Simulation summary

When 1T-TiSe2 is calculated with linear response in PBEsol, the electron-phonon coupling strength is 0.51.

When orthorhombic C2 Er1 Mo1 [Pnma, #62] is calculated with linear response in r2SCAN, the electron-phonon coupling strength is 0.52.

We ran linear response in PBEsol on AcTc4Ga2 [Cmmm] and found that its electron-phonon coupling strength is 0.71.

We ran linear response in r2SCAN on cubic H3 Rh1 Sr1 [Pm-3m, #221] and found that its electron-phonon coupling strength is 0.22.

When trigonal C6 P1 Sr2 [P-3m1, #164] is calculated with linear response in PBEsol, the electron-phonon coupling strength is 0.29.

When Zr6AuBi [Pm-3] is calculated with linear response in PBEsol, the electron-phonon coupling strength is 0.42.

When tetragonal Cu4 K1 Se3 [P4/mmm, #123] is calculated with linear response in r2SCAN, the electron-phonon coupling strength is 0.32.

When rhombohedral As1 P1 Zr2 [R-3m, #166] is calculated with linear response in PBEsol, the electron-phonon coupling strength is 0.46.